Calculated properties

| crystal | space group | functional | result |
|---|---|---|---|
| InAu2La5 | I4/mcm, no. 140 | DFT-r2SCAN | mean Bader atomic volume of lanthanum 27.7 Å3; mean Bader atomic volume of gold 34.0 Å3; mean Bader atomic volume of indium 43.0 Å3 |
| Zn3RhNi2 | Cmmm, no. 65 | DFT-r2SCAN | mean Bader atomic volume of nickel 12.1 Å3; mean Bader atomic volume of rhodium 16.1 Å3; mean Bader atomic volume of zinc 10.9 Å3 |
| CrNaP2Se6 | C2, no. 5 | r2SCAN+rVV10 | mean Bader atomic volume of sodium 8.8 Å3; mean Bader atomic volume of chromium 11.3 Å3; mean Bader atomic volume of phosphorus 15.0 Å3; mean Bader atomic volume of selenium 31.6 Å3 |
| Sn3Pb4Ce3 | Cmmm, no. 65 | DFT-r2SCAN | mean Bader atomic volume of cerium 23.4 Å3; mean Bader atomic volume of lead 30.7 Å3; mean Bader atomic volume of tin 32.3 Å3 |
| Cr2LiAsO6 | R3, no. 146 | r2SCAN+U | mean Bader atomic volume of lithium 2.9 Å3; mean Bader atomic volume of chromium 7.8 Å3; mean Bader atomic volume of arsenic 6.0 Å3; mean Bader atomic volume of oxygen 11.8 Å3 |
| Hf4C3 | R-3m, no. 166 | DFT-r2SCAN | mean Bader atomic volume of hafnium 14.4 Å3; mean Bader atomic volume of carbon 14.0 Å3 |
| PbK2Br4 | Cmmm, no. 65 | r2SCAN+rVV10 | mean Bader atomic volume of potassium 22.0 Å3; mean Bader atomic volume of lead 25.6 Å3; mean Bader atomic volume of bromine 43.9 Å3 |
| CoAuTe4 | P2/m | r2SCAN+rVV10 | mean Bader atomic volume of cobalt 12.5 Å3; mean Bader atomic volume of gold 23.5 Å3; mean Bader atomic volume of tellurium 28.9 Å3 |